DFT results

1. gaseous IrH2Cl2, name: dichlorodihydridoiridium: B2GP-PLYP-D3(BJ)//ωB97X-D3(BJ) (remark: not checked against measurements) first vertical ionization energy 9.38 eV, adiabatic ionisation potential (AIP) 9.22 eV, EA_v 2.74 eV, adiabatic electron affinity EA_ad 2.97 eV, vertical detachment energy (VDE) of the anion 3.16 eV
2. gaseous MoCp(CO)2, name: dicarbonyl(cyclopentadienyl)molybdenum: ωB97M-V//ωB97X-D3(BJ) (remark: spin-contaminated) first vertical ionization energy 7.07 eV
3. gaseous Co(allyl)(CO), name: (allyl)(carbonyl)cobalt: r2SCAN-D4//ωB97X-D3(BJ) (remark: not checked against measurements) first vertical ionization energy 7.15 eV, adiabatic ionisation potential (AIP) 7.02 eV, EA_v 0.75 eV, adiabatic electron affinity EA_ad 1.25 eV
4. gaseous CF3CO, name: trifluoroacetyl radical: r2SCAN-D4//ωB97X-D3(BJ) (remark: not checked against measurements) first vertical ionization energy 10.02 eV, EA_v 0.73 eV, vertical detachment energy (VDE) of the anion 1.78 eV
5. gaseous WF(NH2), name: amidofluorotungsten: ωB97M-V//ωB97X-D3(BJ) (remark: not checked against measurements; a ground state's spin is unsure) first vertical ionization energy 7.77 eV, adiabatic ionisation potential (AIP) 7.62 eV, EA_v 0.17 eV, adiabatic electron affinity EA_ad 0.79 eV
6. gaseous AlCl2(OPh), name: dichloro(phenoxo)aluminium: B2GP-PLYP-D3(BJ)//ωB97X-D3(BJ) (remark: not checked against measurements) first vertical ionization energy 8.72 eV, adiabatic ionisation potential (AIP) 8.37 eV, adiabatic electron affinity EA_ad 1.24 eV, vertical detachment energy (VDE) of the anion 2.73 eV
7. gaseous WI3, name: tungsten triiodide: r2SCAN-D4//ωB97X-D3(BJ) (remark: not checked against measurements) first vertical ionization energy 7.46 eV, adiabatic electron affinity EA_ad 2.26 eV
8. gaseous HfPhCl3, name: trichloro(phenyl)hafnium: B2GP-PLYP-D3(BJ)//ωB97X-D3(BJ) (remark: not checked against measurements) first vertical ionization energy 9.48 eV, adiabatic ionisation potential (AIP) 8.96 eV, EA_v 0.57 eV, adiabatic electron affinity EA_ad 0.85 eV, vertical detachment energy (VDE) of the anion 1.70 eV